Calculated properties

Within r²SCAN+rVV10, interstitial F in Zn3Te2Se in Cc is found to have a ΔV_rel(F_i) of 3.8 Å3 and a M_tot(host cell + one F atom) − M_tot(host cell) of 0.00 μB. ScZrSn in P4/nmm was studied in r2SCAN meta-GGA, where its mass density equals 5.93 g/cm³, its energy relative to the most stable decomposition products equals 1 meV/atom, its E_coh equals 4.95 eV/atom and its DOS(EF) equals 0.54 per eV per atom.